Computed values

crystal	space group	functional	electronic specific heat coefficient γ including spin-orbit coupling [mJ/(mol K²)]
Pd3Bi5Te	P3m1	PBEsol with the coupling to phonons, with spin-orbit coupling	14.08